Simulation summary

monoclinic U2W3Si4 in P21/c, monoclinic / DFT-r2SCAN / uranium site moment: 1.92 μ_B
NiVSe4 in P2/m / r²SCAN+rVV10 / nickel site moment: 0.37 μ_B / vanadium site moment: 1.30 μ_B
rhombohedral KTl2Np3S8 in R3m, rhombohedral / r²SCAN+rVV10 / neptunium site moment: 2.84 μ_B
CrAl8 in I4/mmm / DFT-r2SCAN / chromium site moment: 3.01 μ_B